Calculated properties

Within r2SCAN meta-GGA, a Re2P/InGaP2(001) stack is found to have a specific interface energy γ_i of 1.30 J/m^2. a ReSi/Si(111) stack, with Ir segregated at the interface was studied in r2SCAN meta-GGA, where its specific interface energy γ_i equals 0.31 J/m^2. Within r2SCAN meta-GGA, Ti2AlN on InP(001) is found to have a specific interface energy γ_i of -0.84 J/m^2. Within r2SCAN meta-GGA, a NiSi2/Si(110) stack, with Zn segregated at the interface is found to have a specific interface energy γ_i of 0.76 J/m^2. an Y3Si5/ZnS(110) stack was studied in r2SCAN meta-GGA, where its specific interface energy γ_i equals -0.31 J/m^2. Within r2SCAN meta-GGA, a Ta/In2AsP(110) stack is found to have a specific interface energy γ_i of -0.21 J/m^2. a MoSi2/AlSb(001) stack was studied in r2SCAN meta-GGA, where its specific interface energy γ_i equals 1.96 J/m^2. a ZrRuSi/Si(111) stack was studied in r2SCAN meta-GGA, where its specific interface energy γ_i equals 0.81 J/m^2. a Ti2Pd/AlGaN2(000-1) stack was studied in r2SCAN meta-GGA, where its specific interface energy γ_i equals -0.53 J/m^2. Within r2SCAN meta-GGA, an Au3Cu/SiGe(110) stack is found to have a specific interface energy γ_i of 0.52 J/m^2. Within r2SCAN meta-GGA, a WRh3/AlGaN2(10-10) stack is found to have a specific interface energy γ_i of 2.22 J/m^2. a Ti3AlC2/Si(110) stack was studied in r2SCAN meta-GGA, where its specific interface energy γ_i equals -0.93 J/m^2.